HSE06 ΔSCF on r2SCAN geometries predicts that the nearest metal to an H on metal at an O vacancy holding one H (charge -1; with two electrons trapped on metals) in amorphous InGaZnO₄ (a-InGaZnO₄) (remark: not checked against measurements; a learned potential made the glass; most sites may ionize in a larger cell; some sites include a lasting rearrangement of the glass; most sites are probably less stable than at charge +1) has a dispersion (1 s.d.) of indium 3d core-level shifts among the 16 such sites occupied by indium of 0.29 eV.